Calculated properties

initially clean bixbyite Y2O3(111) with 3.1 O atoms per nm² each replaced by 2 Cl, reaction O(surface) + 2 HCl(g) → 2 Cl(surface) + H2O(g), simulation cell with a 1.94 nm² cross-section parallel to the surface by r2SCAN+rVV10 (remark: not checked against measurements; a rebuilt layer, which a real surface needn't reach) → mean reaction energy (from zero up to this coverage) -3.27 eV, mean reaction energy (from 1.5 per nm² up to this coverage) -2.73 eV
diamond cubic Si in Fd-3m, interstitial Zn, in the lowest form on its migration path by PBEsol (remark: the same calculation in r2SCAN missed its lab check) → relaxation volume (charge +2, Fermi level at the valence band top) 10.6 Å³, relaxation volume (charge +2, Fermi level at the conduction band bottom) 4.6 Å³
unsupported 6-cation-layer ZrO2 (001) slab cleaved from the tetragonal P42/nmc phase, Miller indices based on a 3.6 × 3.6 × 5.2 Å unit cell, each surface carrying 1 extra O in peroxide form per 26 Å² cell by PBEsol on r2SCAN+rVV10 geometries (remark: not checked against measurements) → surface energy (mean of both faces, relative to the crystal and free O2 at 0 K) 1.28 J/m2, energy relative to the bulk monoclinic (P21/c) phase and free O2 at 0 K 422.7 meV per cation, energy of the crystal that it was cut from relative to the bulk monoclinic (P21/c) phase 78.7 meV per cation, energy change from the bare film (per O added as a peroxide, taking up O2, negative if favorable) -0.120 eV, magnitude of the difference between its faces' vacuum levels 0.00 eV
interstitial H near the Si(001)/Si3N4 interface, 0.5 Å on the Si side of interface 1, coordinated by 1 N at charge +1 and by 1 Si at charge -1 by TASK (remark: one site in one model; the H stays a proton, with its electrons on the stack's own atoms; its depth differs with its charge; the same calculation in HSE06 missed its lab check) → effective correlation energy U (charge 0) -0.79 eV
(10-10) 180° domain wall in wurtzite GaP, m-plane IDB*, +3% basal-plane biaxial strain by r2SCAN+rVV10 → mean bond length of Ga (inside a domain) 2.394 Å, mean bond length of Ga (at the wall) 2.392 Å, mean bond length of Ga (at the moving wall's transition state) 2.377 Å
low-density amorphous InGaZnO4 (4.75 g/cm³), O atom (bonded to 2 Ga and 1 Zn; 3.37 Å from the defect) at an O vacancy holding one H (charge -1; as H on metal; the missing O was bonded to 3 In; nearest metals In at 2.0 Å, In at 2.2 Å, In at 2.3 Å, Ga at 3.2 Å and Zn at 3.6 Å) by HSE06 on r2SCAN geometries (remark: such values missed their lab check; a learned potential made the glass; it may ionize in a larger cell; metals trap two of the electrons, and in HSE06 such forms are almost never as stable as charge +1) → quadrupole coupling C_Q of ¹⁷O 5.91 MHz
solution-phase oxidation by ClO⁻ of the Si–Si linkage in SiH2(SiH3)–SiH3 (a cluster mimicking silicon, with water as solvent), multistep oxidation in 1 M etchant with 3 extra explicit solvent waters by ωB97M-V/SMD//B3LYP-D4 (remark: this method missed its lab check) → Gibbs energy barrier at 25 °C (largest rise from the reactants or any minimum reached first) 60.1 kJ/mol, log10 of the Eyring rate per bond in s⁻¹ (25 °C, 1 mol/L of etchant) 2.3, log10 of the second-order Eyring rate constant per bond in L mol⁻¹ s⁻¹ (25 °C, dilute limit) 2.3
bare Mo(110), TaCl5 adsorbed, 1.12 nm² cell by transition-state theory on optB88-vdW//r2SCAN+rVV10 (remark: not checked against measurements) → Arrhenius activation energy of molecular desorption (250 °C) 4.13 eV, log10 of the rate constant of molecular desorption in s⁻¹ (150 °C) -31.8, log10 of the rate constant of molecular desorption in s⁻¹ (250 °C) -22.4, log10 of the rate constant of molecular desorption in s⁻¹ (350 °C) -16.0, log10 of the rate constant of molecular desorption in s⁻¹ (450 °C) -11.4